DFT results

compound & symmetry & case & functional & remark & result \\
\hline
orthorhombic Sn$_{2}$Mg$_{6}$Ge(0 1 3) surface & Immm & Mg-terminated, with 2 Mg beneath, from the bulk band edges & DFT-HSE06 & - & conduction band minimum below the vacuum level 2.90 eV \\
orthorhombic SnGa$_{4}$O$_{7}$ & Pmn2$_{1}$ & Sb-for-Sn substitution ($\mathrm{Sb_{Sn}}$) & r2SCAN with HSE06 band edges & further charges may be stable & unpaired-electron count n$_{unp}$ at a net charge of +1 0.00; unpaired-electron count n$_{unp}$ at a net charge of 0 1; unpaired-electron count n$_{unp}$ at a net charge of -1 0.00 \\
6H-ZnS & - & $\mathrm{Zn_{i}}$ migration, ion charge: 2, path: the easiest & r2SCAN on a learned potential's paths & - & diffusion energy barrier 0.60 eV \\
alpha-TeO2 & P41212 & neutral O vacancy, O-rich & DFT-r2SCAN & - & formation enthalpy 2.66 eV \\